[PBEsol] Zn3HgTe4 [R3m]: calculated density = 6.369 g/cc, mean nearest-neighbor separation = 2.649 Å, unit-cell parameter a = 4.368 Å, lattice constant c = 42.94 Å, average Zn-site bond length (4 nearest neighbors) = 2.648 Å
[PBEsol] trigonal Hg2STe [P3m1, no. 156]: calculated density = 7.787 g/cc, mean nearest-neighbor separation = 2.644 Å, unit-cell parameter a = 4.385 Å, lattice constant c = 14.36 Å, average Hg-site bond length (4 nearest neighbors) = 2.694 Å
[LDA] orthorhombic Ru2AsTe [Pmm2, no. 25]: calculated density = 9.741 g/cc, mean nearest-neighbor separation = 2.493 Å, unit-cell parameter a = 3.031 Å, b lattice parameter = 3.610 Å, lattice constant c = 6.304 Å, average Te-site bond length (6 nearest neighbors) = 2.776 Å
[PBE] rhombohedral LaBiGa2O6 [R32, no. 155]: calculated density = 7.993 g/cc, mean nearest-neighbor separation = 2.081 Å, unit-cell parameter a = 5.593 Å, lattice constant c = 13.42 Å, average Ga-site bond length (6 nearest neighbors) = 2.007 Å
[r²SCAN+D3(BJ)] GeSnSeTe [P-6m2]: calculated density = 4.792 g/cc, mean nearest-neighbor separation = 2.730 Å, unit-cell parameter a = 3.903 Å, lattice constant c = 20.90 Å, average Ge-site bond length (3 nearest neighbors) = 2.733 Å
[r2SCAN] tetragonal Sr2SnRuO6 [I4/m, no. 87]: calculated density = 6.341 g/cc, mean nearest-neighbor separation = 2.116 Å, unit-cell parameter a = 5.646 Å, lattice constant c = 8.067 Å, average Sn-site bond length (6 nearest neighbors) = 2.057 Å
[PBEsol] Pb2NbSnO6 [P4/mmm]: calculated density = 8.857 g/cc, mean nearest-neighbor separation = 2.182 Å, unit-cell parameter a = 4.077 Å, lattice constant c = 8.144 Å, average Pb-site bond length (12 nearest neighbors) = 2.882 Å
[PBE] cubic WFe2Al [Fm-3m, no. 225] (remark: not the ground state): calculated density = 10.62 g/cc, mean nearest-neighbor separation = 2.540 Å, unit-cell parameter a = 5.865 Å, average W-site bond length (8 nearest neighbors) = 2.540 Å
[PBEsol] trigonal InGaAlP3 [P3m1, no. 156]: calculated density = 3.843 g/cc, mean nearest-neighbor separation = 2.386 Å, unit-cell parameter a = 3.952 Å, lattice constant c = 9.723 Å, average P-site bond length (4 nearest neighbors) = 2.426 Å
[PBEsol] orthorhombic Al3TaO7 [C2221, no. 20]: calculated density = 5.631 g/cc, mean nearest-neighbor separation = 1.877 Å, unit-cell parameter a = 7.260 Å, b lattice parameter = 9.506 Å, lattice constant c = 6.391 Å, mean radius of the first coordination shell around the aluminum site = 2.100 Å
[PBE] orthorhombic Pt10In2CS [Pmmm, no. 47]: calculated density = 16.74 g/cc, mean nearest-neighbor separation = 2.497 Å, unit-cell parameter a = 4.139 Å, b lattice parameter = 7.056 Å, lattice constant c = 7.558 Å, average S-site bond length (8 nearest neighbors) = 2.480 Å
[PBE] monoclinic HfTa3Si2Ge2 [Pm, no. 6]: calculated density = 11.60 g/cc, mean nearest-neighbor separation = 2.588 Å, unit-cell parameter a = 5.084 Å, b lattice parameter = 3.960 Å, lattice constant c = 6.560 Å, lattice angle β of the conventional cell = 90.68 degrees
[PBE] w-boron nitride [P63mc, no. 186]: calculated density = 3.460 g/cc, mean nearest-neighbor separation = 1.566 Å, unit-cell parameter a = 2.553 Å, lattice constant c = 4.221 Å, average B-site bond length (4 nearest neighbors) = 1.570 Å [measured: density 3.48 g/cm³ (wurtzite, 300 K), a = 2.54 Å (wurtzite, powder, X-ray diffraction)]
[PBEsol] CoAgSn8 [C222]: calculated density = 7.984 g/cc, mean nearest-neighbor separation = 2.682 Å, unit-cell parameter a = 6.419 Å, b lattice parameter = 11.38 Å, lattice constant c = 6.356 Å, average Ag-site bond length (8 nearest neighbors) = 2.877 Å
[rev-vdW-DF2] trigonal GeSc4Te7 [P-3m1, no. 164]: calculated density = 5.429 g/cc, mean nearest-neighbor separation = 2.887 Å, unit-cell parameter a = 4.129 Å, average Sc-site bond length (6 nearest neighbors) = 2.942 Å
[PBE] orthorhombic In3Sb2As [C2221, no. 20]: calculated density = 5.384 g/cc, mean nearest-neighbor separation = 2.755 Å, unit-cell parameter a = 6.493 Å, b lattice parameter = 19.40 Å, lattice constant c = 6.494 Å
[PBEsol] ZrNi4Zn [F-43m], +1.6% biaxial strain in the (110) plane: calculated density = 8.550 g/cc, mean nearest-neighbor separation = 2.479 Å, shortest Ni nearest-neighbour distance = 2.315 Å, largest Ni–ligand distance in the first coordination shell = 2.423 Å, strain along the (110) plane normal = -1.336 %
[PBEsol] cubic Ti3AuC [Pm-3m, no. 221]: calculated density = 8.262 g/cc, mean nearest-neighbor separation = 2.240 Å, unit-cell parameter a = 4.138 Å, average Au-site bond length (12 nearest neighbors) = 2.926 Å
[PBE] cubic Au2PdAg [F-43m, no. 216]: calculated density = 14.61 g/cc, mean nearest-neighbor separation = 2.821 Å, unit-cell parameter a = 6.515 Å, average Pd-site bond length (8 nearest neighbors) = 2.821 Å
[PBE] CaHfAu8Sb4 [C2/m]: calculated density = 12.29 g/cc, mean nearest-neighbor separation = 2.789 Å, unit-cell parameter a = 14.71 Å, b lattice parameter = 5.401 Å, lattice constant c = 7.800 Å, lattice angle β of the conventional cell = 95.52 degrees
[PBE+D3(BJ)] monoclinic zirconium(IV) bromide (ZrBr4) [P2/c, no. 13]: calculated density = 4.222 g/cc, mean nearest-neighbor separation = 2.553 Å, unit-cell parameter a = 6.683 Å, b lattice parameter = 7.805 Å, lattice constant c = 6.534 Å, lattice angle β of the conventional cell = 108.5 degrees [measured: ZrBr4 (phase not stated): density 3.98 g/cm³ (cubic)]
[LDA] orthorhombic B3PAsSb [Imm2, no. 44]: calculated density = 5.170 g/cc, mean nearest-neighbor separation = 2.050 Å, unit-cell parameter a = 3.392 Å, b lattice parameter = 3.396 Å, lattice constant c = 14.50 Å, average B-site bond length (4 nearest neighbors) = 2.086 Å
[PBEsol] cubic BaSrHf2O6 [Fm-3m, no. 225]: calculated density = 7.918 g/cc, mean nearest-neighbor separation = 2.243 Å, unit-cell parameter a = 8.285 Å, average Hf-site bond length (6 nearest neighbors) = 2.071 Å
[PBE] tetragonal Pb2HfTiO6 [I4mm, no. 107]: calculated density = 8.824 g/cc, mean nearest-neighbor separation = 2.057 Å, unit-cell parameter a = 5.697 Å, lattice constant c = 8.543 Å, average Hf-site bond length (5 nearest neighbors) = 2.060 Å